* amorphous In-Ga-O with In:Ga = 2:1, metal with a share of the trapped electrons at an O vacancy holding one H (charge -1; with two electrons trapped on metals): r²SCAN (remark: such values missed their lab check, which had only other elements; a learned potential made the glass; most sites may ionize in a larger cell; some sites aren't minima in HSE06; some sites include a lasting rearrangement of the glass; most sites are probably less stable than at charge +1) mean absolute nuclear quadrupole coupling constant C_Q of indium-115 across the 13 sites with 4 bonded oxygen neighbours 225 MHz, mean absolute nuclear quadrupole coupling constant C_Q of indium-115 across the 4 sites with 5 bonded oxygen neighbours 270 MHz
* h-BN-like ZnS with 25% Cd substitution on the cation sublattice, layers constrained to be planar, no applied stress, one SQS realization with cell contents Zn36Cd12S48: HSE06 on r2SCAN+rVV10 geometries (remark: this method missed its lab check) calculated bandgap (counting any defect levels) 2.50 eV
* cleavage of TiCl4* into TiCl3* + Cl* on an Al3Ti(110) slab terminated by Al and pre-covered by 5.7 C2H5 per nm², supercell area of 1.4 nm²: harmonic transition-state theory on RPBE//rev-vdW-DF2 (remark: the program warned about an electronic state; the layer rearranges into a higher form than its reference, and a lower one may exist; only an estimate, as no saddle converged; may be too fast, as any rise to the separated fragments isn't counted; the reactant is unbound in this method, so this means little) log10(kf/s⁻¹) at 200 °C -7.9, log10(kf/s⁻¹) at 300 °C -4.3, log10(kf/s⁻¹) at 400 °C -1.7
* Sb/Zn(0001) (single adatom, B step, triangular microfacet): transition-state theory on PBEsol with r2SCAN+rVV10's prefactor (remark: the same calculation in r2SCAN+rVV10 missed its lab check on barriers; only a scale, as the barrier is under 3 kT) on-terrace surface-diffusion hopping rate per path at 25 °C 1.5e+11 s⁻¹, on-terrace surface-diffusion hopping rate per path at 100 °C 2.5e+11 s⁻¹, on-terrace surface-diffusion hopping rate per path at 250 °C 4.5e+11 s⁻¹, on-terrace surface-diffusion hopping rate per path at 400 °C 6.2e+11 s⁻¹
* gas-phase abstraction pathway from SiH(CH3)3 + NH2 to Si(CH3)3 + NH3: PW6B95-D3(BJ)//ωB97X-D3(BJ) ΔrH(298 K) -55.4 kJ/mol
* (01-12) InF3, reaction In* + 3 F* + 3 Htfac(g) → In vacancy + In(tfac)3(g) + 3 HF(g) (tfac = trifluoroacetylacetonate) at a top In atom (originally bonded to 6 F), 1.17 nm² supercell: r2SCAN+rVV10 (remark: this method missed its lab check on which materials etch) overall reaction energy, normalized per atom removed 3.24 eV
* GeO2-covered Ge(001), O atom (bonded to 2 Ge at 1.72 to 1.76 Å with an angle of 152°; 1.7 Å from the defect's centre; 5.3 Å into the amorphous GeO2 from the other interface) at a Ge dangling bond (backed by three O) (charge +1; 4.4 Å into the amorphous GeO2 from the interface) in a stack: HSE06 (remark: one small model of the interface; atoms move off their sites) q_IAO(O) in the ground state -0.83 e
* a regular Si-O bond near the interface of SiO2 on 4H-SiC(11-20), 0.2 Å into the 4H-SiC from interface 1, total charge 0, reaction: Si-O + H2O → Si-OH + H-O: r2SCAN+rVV10 (remark: one path at one site in one model; may include a change elsewhere in the stack; not checked against measurements) relative energy of the initial state (zero: separated neutral site and H2O gas molecule) -0.56 eV, transition-state energy, ETS, with the bare neutral site and H2O in the gas phase as the energy zero 2.91 eV
* amorphous SiO2 with 4.1 OH per nm², reaction O-Si(NCO)3* + H2O → O-Si(NCO)2(OH)* + HNCO (co-reactant's ligand exchange; following O-H* + Si(NCO)4 → O-Si(NCO)3* + HNCO; the grafted Si is bonded to one O of the surface), 1.45 nm² cell: HSE06-D3(BJ)//r2SCAN+rVV10 (remark: r2SCAN+rVV10 missed its lab check on barriers; a higher saddle may lie on the way; one patch of a glass that a learned potential made) ΔE‡ relative to the adsorbed reactants 0.93 eV, transition-state energy relative to the separated reactants 0.43 eV, reverse barrier height measured from the adsorbed product state 1.26 eV
* insertion reaction RuCl2(CO)3 + SiCl2 → Ru(SiCl3)Cl(CO)3 in the gas phase: transition-state theory with Eckart tunneling on ωB97M-V//ωB97X-D3(BJ) (ωB97X-V for some structures) (remark: this method missed its lab check on rates; in ωB97M-V at 300 °C it's limited by collisions, so only an upper bound; overstated, as the saddle lies below the reactants; may be far slower at low pressure) log10(k∞/cm³ molecule⁻¹ s⁻¹) at 100 °C -9.6, log10(k∞/cm³ molecule⁻¹ s⁻¹) at 200 °C -9.5, log10(k∞/cm³ molecule⁻¹ s⁻¹) at 300 °C -9.5, log10(k∞/cm³ molecule⁻¹ s⁻¹) at 400 °C -9.5
* PtAl2 (#225), vacancy-mediated Sc diffusion, on the Al sublattice, in a pair with one Al vacancy: r²SCAN (remark: not checked against measurements; activation energies built on it missed their lab check) activation energy for migration in three dimensions 1.02 eV, E_saddle,max (solute hops) − E_min (solute–vacancy pair) 0.45 eV
* Al3Sc (#221), Ru solute atom at an Sc lattice site, coherent TB on (111),, mirror twin: r2SCAN (VASP) Bader charge of Ru at the site nearest the fault plane -2.6 e, distance from Ru on the site closest to the fault plane to its nearest Al neighbor 2.548 angstrom, off-site shift Δr(Ru) at the site closest to the fault 0.38 angstrom, net atomic charge of Ru from Bader analysis, far from the fault -2.8 e, d_min(Ru–Al) far from the fault 2.522 angstrom, off-center displacement of Ru far from the fault 0.48 angstrom
* HCOOH* dissociation to COOH* + H* on CO/Mo(321) with 9.0 CO species/nm², supercell area of 1.11 nm²: rev-vdW-DF2 (remark: this method missed its lab check on clean surfaces' barriers; the layer has a lower arrangement that the search missed; the layer rearranges into a higher form than its reference, and a lower one may exist; the search may have missed a lower arrangement of the layer) change in transition-state energy from the clean surface, with both energies relative to the gas 0.75 eV
* bixbyite In2O3, Al-Mg pair (Al_In–Mg_In), charge 0, spin 1/2, on the In site with 6 O at a mean 2.18 Å and the In site with 6 O at a mean 2.19 Å, about C1 symmetry, nucleus: In with 6 O at 2.12 to 2.26 Å, 2.26 Å from the atom with the most spin: HSE06 (remark: a lower, rearranged state exists) ¹¹⁵In nuclear quadrupole coupling constant -171 MHz, asymmetry parameter η 0.38, spin density integrated over the atom's Voronoi cell -0.007 electrons, net s-electron spin within the atom's projector augmented-wave sphere -0.004 electrons, p-orbital spin population in the atom's PAW sphere -0.005 electrons
* diamond (C), substitutional O (O_C), M_tot = 1 μ_B at q = -1, M_tot = 0 μ_B at q = -2: r²SCAN (remark: one charge would lose its carrier to a band; such barriers missed their lab check, and real ones can be far lower) classical e⁻ capture barrier (CCD curve crossing, q_initial = -1) 0.42 eV, activation barrier for capture of an electron at charge -1, Marcus model 0.35 eV
* aqueous species Bi(C4H5O6)(H2O)7²⁺, square antiprismatic, singlet, ligand bound by 1 carboxyl O, protonated at alcohol O ×2 and carboxyl O; ligand, in any protonation state: L-tartrate: B3LYP-D4/C-PCM with no outer waters Bi–O(carboxyl) bond length 2.400 angstrom, min. Bi–water bond length 2.502 angstrom, longest Bi–OH2 bond length 2.578 angstrom
* gaseous VCl4, name: vanadium tetrachloride: G0W0@ωB97X-D3(BJ)//ωB97X-D3(BJ) (remark: not checked against measurements) binding energy of occupied level 7, counted from the highest, with levels of like energy grouped 13.7 eV, binding energy of occupied level 8, counted from the highest, with levels of like energy grouped 13.9 eV, binding energy of occupied level 9, counted from the highest, with levels of like energy grouped 14.3 eV, binding energy of occupied level 10, counted from the highest, with levels of like energy grouped 25.3 eV, binding energy of occupied level 11, counted from the highest, with levels of like energy grouped 25.8 eV
* ordered Hf0.5Zr0.5O2 (#7), oxygen divacancy (V_O–V_O), O site with Hf×2, Zr×1 at ⟨d⟩ = 2.11 Å plus O site with Hf×2, Zr×2 at ⟨d⟩ = 2.19 Å, spin moment 0 μB at q = -2, 1 μB at q = -3: DD-r2SCAN (remark: one charge is never the lowest (negative U); the host also self-traps holes; such values missed their lab check) vertical emission energy for radiative hole capture at charge state -3 4.83 eV
* gaseous Si(OH)(OtBu)3, name: tris(tert-butoxy)(hydroxy)silane: binary-encounter-Bethe (BEB) theory on G0W0 levels//ωB97X-D3(BJ) (remark: not checked against measurements) Maxwellian-averaged ionization rate coefficient at an electron temperature of 2 eV 6.5e-16 m³/s, Maxwellian-averaged ionization rate coefficient at an electron temperature of 3 eV 6.5e-15 m³/s, Maxwellian-averaged ionization rate coefficient at an electron temperature of 5 eV 4.9e-14 m³/s, Maxwellian-averaged ionization rate coefficient at an electron temperature of 10 eV 2.8e-13 m³/s
* InP, C-Cd pair (C_P–Cd_In), charge -1, spin 1/2, about C3v symmetry, nucleus: P with 4 In at 2.55 to 2.61 Å, 3.93 Å from the atom with the most spin, mean of 3 alike: PBEsol on HSE06 geometries spin density integrated over the atom's Voronoi cell 0.048 electrons
* the gas-phase ion-pair formation e⁻ + V(tBu)Cl3 → V(tBu)Cl2⁺ + Cl⁻ + e⁻: r2SCAN-D4//ωB97X-D3(BJ) (remark: not checked against measurements) thermochemical reaction threshold ΔE(0 K) 7.73 eV
* Si2H6 on Si-terminated Mo3Si(110) with 8.9 preadsorbed Si atoms per nm², supercell area of 1.35 nm²: rev-vdW-DF2 longest Si-H bond length in the adsorbate 1.50 angstrom, Si-Si bond length of the adsorbed species 2.35 angstrom
* monoclinic HfO2 (P21/c), Mg on Hf's site next to Ti on Hf's site, in its lowest form at each charge: r²SCAN (remark: the pair may not be bound; the supercell may bias an open shell's anisotropy; not checked against measurements) lowest principal value of the elastic dipole tensor for q = -3, EF = E_VBM (positive = expansive) -5.6 eV, middle of the three eigenvalues of the elastic dipole P, charge state q = -3, Fermi level pinned at the VBM, P > 0 for expansion -0.2 eV, highest principal component of the elastic dipole tensor, P_max (charge state -3, Fermi level at the valence band maximum, positive for expansion of the host) 10.2 eV
* pristine Cu(100), ordered monolayer of the phosphonic acid C11H23O3P (R-PO(OH)2 → RPO3H* + ½ H2, R = undec-10-enyl), 5.26 molecules/nm², 2 per cell: r2SCAN+rVV10 on rev-vdW-DF2 geometries (remark: this kind of calculation missed its lab check; such changes were mostly too negative; a proton has passed between the heads, so the equation gives their average form) work function difference (coated minus uncoated) -0.56 eV